1. rearranged, initially bare monoclinic ZrO$_{2}$(001) surface at an adsorbed HCl coverage of 11.2 nm⁻², 1.07 nm² cell: r2SCAN+rVV10 (remark: a rebuilt layer, which a real surface needn't reach) Q$_{Bader}$ (mean, before modification) of surface O that ends up bonded to 1 added H -1.27 e, mean net atomic charge (Bader) after modification, surface O with 1 added H neighbors -1.30 e, d$_{bb}$(O–Zr), mean over intact back bonds, before modification, surface O bonded to 1 added H 2.034 angstrom, mean bond distance from surface O carrying 1 added H to its back-bonded Zr neighbours, intact bonds, after modification 2.129 angstrom
2. initially bare tetragonal SrTiO3(001), TiO2-ended, after replacing 5.0 O per nm² by S, 1.21 nm² cell: r2SCAN+rVV10 (remark: a rebuilt layer, which a real surface needn't reach) average Bader charge before modification on lifted surface Sr bonded to 4 added S 1.62 e, mean Bader charge on the modified surface, lifted Sr bonded to 4 added S 1.58 e, d$_{avg}$ of uncleaved strontium–oxygen back bonds before the surface is modified (surface Sr subsequently raised and coordinated by 4 added S) 2.628 angstrom, Sr–O bond length following modification, averaged over the intact back bonds of raised surface Sr bonded to 4 added S 2.991 angstrom
3. β-phase Si$_{3}$N$_{4}$(0001) with 6.0 OH and 6.0 NH per nm² and 5.3 HCl per nm² adsorbed on it, 1.50 nm² cell: r2SCAN+rVV10 (remark: a rebuilt layer, which a real surface needn't reach; the starting surface has a lower form) average Bader charge before modification on lifted surface Si bonded to 2 added Cl 3.25 e, mean Bader charge on the modified surface, lifted Si bonded to 2 added Cl 3.21 e
4. initially clean Ir(100) after adsorption of 0.9 S atoms per nm², 1.18 nm² cell: r2SCAN+rVV10 Q$_{Bader}$ (mean, before modification) of surface Ir that ends up bonded to 1 added S -0.06 e, mean net atomic charge (Bader) after modification, surface Ir with 1 added S neighbors 0.03 e, mean interatomic distance, prior to modification, along the Ir–Ir back bonds that stay intact, for surface Ir binding 1 added S 2.673 angstrom, post-modification average Ir–Ir back-bond distance (unbroken bonds) at surface Ir sites with 1 added S 2.697 angstrom